We ran DFT (r2SCAN) on Rh₂IrCu [P4/mmm] and found that its number of electrons in occupied 4d states per Rh atom is 8.3, its occupied Rh 4d band center relative to the Fermi level is -2.98 eV, its number of electrons in occupied 5d states per Ir atom is 7.8, its occupied Ir 5d band center relative to the Fermi level is -3.95 eV, its number of electrons in occupied 3d states per Cu atom is 9.7 and its occupied Cu 3d band center relative to the Fermi level is -2.71 eV.